[r²SCAN] InGaZnO₄ in a low-density amorphous state at 5.53 g/cm³, In atom (bonded to 6 O; 3.14 Å from the defect) at interstitial H (charge +1; as a hydroxyl; nearest metals Ga at 2.3 Å, Zn at 2.6 Å, Zn at 2.7 Å, Ga at 2.9 Å and In at 3.1 Å) (remark: not checked against measurements; a learned potential made the glass; without the cell's charged background, about 0.2 eV higher per unit of positive charge; with the core hole its sign may differ): In 1s XPS binding energy shift (initial-state approximation) referenced to the mean of all In sites in the defect-free film = 0.17 eV, initial-state In 1s core-level shift (CLS) from the same atom's binding energy in the pristine structure = 0.08 eV
[r²SCAN+rVV10] H₂O adsorbed on low-cristobalite SiO₂(101) with a surface NH₂ density of 4.9 nm⁻², coverage 0.61 per nm², intact (remark: the surface is metastable, as it has a lower form): q_ads (Bader, net) = -0.03 e, adsorbate-induced shift of the vacuum level = 0.40 eV
[r²SCAN + a Boltzmann size-effect model] Os in P6₃/mmc, #194, averaged over orientations, single crystal with fully diffuse surfaces (remark: not checked against measurements): square-wire resistivity at 295 K and 5 nm linewidth = 19.1 μΩ-cm, square-wire resistivity at 295 K and 10 nm linewidth = 13.1 μΩ-cm, square-wire resistivity at 295 K and 20 nm linewidth = 10.2 μΩ-cm, square-wire resistivity at 295 K and 50 nm linewidth = 8.48 μΩ-cm
[r²SCAN+rVV10] otherwise hydrogen-terminated Si(110) surface, band of the Si-H stretch of SiH bonded to three Si (2 modes per cell) at the reacting site before the step Si2H5* → SiH* + SiH4(g) (at two bonded surface atoms (Si-Si2H5 and Si-H)), 1.3 nm² cell: intensity-weighted band centre (harmonic) = 2162 cm⁻¹, anharmonic wavenumber ν̃_anh (Morse approximation) = 2083 cm⁻¹, ω_harm (D in place of H) = 1554 cm⁻¹
[PBEsol ΔSCF on r²SCAN geometries] baddeleyite-type HfO₂, F-for-O substitution (FO), charge -1, on the O site with 3 Hf at 2.04 to 2.14 Å, atom: F with 3 Hf at 2.16 to 2.26 Å and 6 O at 2.48 to 2.78 Å, part of the defect (remark: such values missed their lab check, which had only other elements; less sure, as charge may have moved towards the hole): ΔEB(F 1s) relative to F_O (q = +1) = -0.66 eV
[optB88-vdW//PBE0-D3(BJ)] the gas-phase reaction SiH4 → SiH2 + H2 (remark: the same calculation in ωB97M-V missed its lab check on main-group barriers; the saddle lies below the separated products): enthalpy of activation at 298 K for a single step = 215.0 kJ mol⁻¹
[scalar-relativistic r²SCAN] an isolated pair of neutral Ti and Hf atoms, lowest electronic state found, spin-unrestricted: S² expectation value at an internuclear distance of 1.3 Å = 1.00, S² expectation value at an internuclear distance of 1.4 Å = 1.00, S² expectation value at an internuclear distance of 1.5 Å = 1.01, S² expectation value at an internuclear distance of 1.6 Å = 1.01, S² expectation value at an internuclear distance of 1.8 Å = 2.01, S² expectation value at an internuclear distance of 2 Å = 2.02
[r²SCAN-D4//ωB97X-D3(BJ)] gas-phase reaction e + AlH₃(PH₃) → PH₃⁺ + AlH₃ + 2e (remark: not checked against measurements): thermochemical threshold at 0 K = 10.33 eV
[RPBE on r²SCAN geometries] bare (111) face of Pt, one impact of a neutral 14.3 eV Xe atom, incident at 45° from the normal, on a line that passes 1.09 Å from Pt at the top and 1.00 Å from Pt at the top, slab at 0 K, at the moment of the greatest force on the projectile (remark: not checked against measurements; one trajectory, not a mean): PE vs. resting slab + distant projectile = 7.08 eV
[r²SCAN-D4 on a saddle from the learned potential OrbMol-v2] homogeneous gas-phase protolytic reaction between TaI₅ and HCOOH producing Ta(HCOO)I₄ and HI (remark: not checked against measurements; DFT didn't confirm this saddle): singlet TS electronic energy with respect to the isolated reactants = -13.9 kJ mol⁻¹
[r²SCAN-D4/SMD//B3LYP-D4] the aqueous cleavage of the Si-O bond of Si(CH3)(OH)2-OSiH3 (a cluster model of a low-k organosilicate) by NH2OH (by its O), 3 further explicit waters, etchant at 1 mol/L, associative path (remark: this method missed its lab check): G(reactant complex) − G(separated reactants) at 25 °C = 11.0 kJ mol⁻¹, ΔG‡(TS1) vs. separated reactants (Si–O formation, 25 °C) = 47.7 kJ mol⁻¹, ΔG(separated reactants → intermediate adduct) at 25 °C = 45.2 kJ mol⁻¹, Gibbs free energy change ΔG on going from the separated reactants to the second TS (Si–O scission) at 25 °C = 86.1 kJ mol⁻¹, ΔG of the product complex vs. separated reactants (25 °C) = 32.6 kJ mol⁻¹
[ωB97M-V/C-PCM//B3LYP-D4] aqueous cleavage of the Si-O bond of Si(OH)-O at a corner of the cage Si4O6, whose other corners bear H (a cluster model of SiO2) by acid hydrolysis with H3O⁺, 3 further explicit waters, etchant at 1 mol/L, associative path (remark: this method missed its lab check; the change with temperature is unreliable; probably too high, as the hydronium must stay beside the bond): log10 of the Eyring rate constant per bond (s⁻¹) at 80 °C and 1 M etchant = 0.2, log10 of the Eyring rate constant per bond (s⁻¹) at 160 °C and 1 M etchant = 0.7
[B3LYP-D4/C-PCM with no outer waters] [Ti(C₄H₅O₄)(OH)₃(H₂O)] in water, distorted octahedral, singlet, ligand bound by 2 carboxyl O, protonated at carboxyl O; ligand, in any protonation state: succinate: shortest titanium–carboxyl oxygen bond length = 2.116 Å, longest bond distance between Ti and a carboxyl O of the ligand = 2.196 Å, length of the shortest Ti–OH bond = 1.827 Å, greatest titanium–oxygen distance to coordinated OH⁻ = 1.838 Å, Ti–O distance to the aqua ligand = 2.244 Å
[rev-vdW-DF2] Ti(C₂H₅)Cl₃* + H* → TiCl₃* + C₂H₆* on γ-TiAl(110) (Al termination) (remark: a much lower path may exist): TS Ti···C distance (bond cleavage) = 2.31 Å, length of the forming C-H bond in the transition state = 1.64 Å, magnitude of the TS imaginary frequency with the slab atoms held fixed = 607 cm⁻¹, net charge on the adsorbate at the saddle point (Bader partitioning) = -1.67 e, E_ZPE(TS) − E_ZPE(IS) = -0.04 eV
[HSE06 on r²SCAN geometries] Ge in Fd3̄m, #227, in shear on (111) along [-1-12], other stresses relaxed (remark: the same calculation in r2SCAN missed its lab check; a rough estimate, from a coarse k-mesh; in r2SCAN an instability sets in before the peak): τ_ideal (est. at r2SCAN γ_peak) = 9.98 GPa
[r²SCAN] amorphous oxide with a metal composition of In:Ga:Zn = 1:3:2, O atom (bonded to 1 In, 1 Ga and 1 Zn; 2.78 Å from the defect) at an O vacancy (charge 0; the missing O was bonded to 1 Ga and 3 Zn; nearest metals Zn at 1.4 Å, Ga at 1.6 Å, Zn at 2.0 Å, Zn at 2.0 Å and Ga at 3.1 Å) (remark: not checked against measurements; a learned potential made the glass; with the core hole its sign may differ): O 1s XPS binding energy shift (initial-state approximation) referenced to the mean of all O sites in the defect-free film = -0.77 eV, initial-state O 1s core-level shift (CLS) from the same atom's binding energy in the pristine structure = -0.14 eV
[rev-vdW-DF2//r²SCAN+rVV10] β-Si₃N₄(0001) with mixed OH/NH termination (6.0 and 6.0 groups per nm², respectively), reaction O-H* + Hf(NMe2)4 → O-Hf(NMe2)3* + HNMe2 (Hf(NMe2)4 = tetrakis(dimethylamido)hafnium), 1.50 nm² cell (remark: r2SCAN+rVV10 missed its lab check on barriers; a lower path may exist; the slab has a lower form): ΔE‡ (from the adsorbed state) = -0.01 eV, TS energy relative to separated reactants = -0.87 eV
[CCSD(T)//ωB97X-D3(BJ)] the gas-phase ion-pair formation e⁻ + Si(O)H2 → SiH2⁺ + O⁻ + e⁻ (remark: not checked against measurements): thermochemical threshold at 0 K = 13.95 eV
[RPBE] Sn impurity at the Σ5 (210)[001] symmetric tilt grain boundary in face-centered cubic Rh, one solute atom per 0.81 nm² (remark: the same calculation in r2SCAN missed its lab check): minimum segregation energy over all sites, relative to a substitutional site in bulk Rh (negative if bound) = -0.59 eV
[r²SCAN] HfSn in P2₁3, #198, r2SCAN structure (remark: the lattice has imaginary phonons at 295 K in one or more functionals): Sharvin conductance per unit area through the (001) plane = 0.478 ×10¹⁵ S/m², Sharvin conductance per unit area through the (110) plane = 0.479 ×10¹⁵ S/m², Sharvin conductance per unit area through the (111) plane = 0.483 ×10¹⁵ S/m²
[r²SCAN+rVV10//rev-vdW-DF2] RhSi in Pnma, #62, (102) surface, outer planes as cut: Si/Rh/Rh/Si at depths of 0.0/0.6/1.1/1.7 Å, axes: 5.6 × 3.1 × 6.4 Å (remark: not checked against measurements): electron work function = 4.80 eV
[r²SCAN+rVV10 on rescaled r²SCAN geometries] AuAl₂ in Fm3̄m, #225, chlorine trapped by the gold vacancy, Cl next to 8 Al, including the vacancy's formation, Cl taken from Cl2 gas, removed Au referred to the pure element (remark: not checked against measurements; it has a very soft mode at the vacancy, so its vibrations are rough): E_sol incl. r2SCAN ZPE = 2.30 eV
[rev-vdW-DF2] WF₅ on W(110): shortest bond between an W atom of the adsorbate and an W atom of the surface = 2.67 Å, shortest adsorbate-to-substrate F–W bond distance = 2.18 Å, longest W–F bond in the adsorbed species = 2.01 Å
[B2GP-PLYP-D3(BJ)//ωB97X-D3(BJ)] the gas-phase dissociative electron attachment e⁻ + Ta(NMe2) → Ta⁻ + NMe2 (remark: not checked against measurements; spin-contaminated; an atom's spin-orbit lowering may be too small): thermochemical threshold at 0 K = 3.82 eV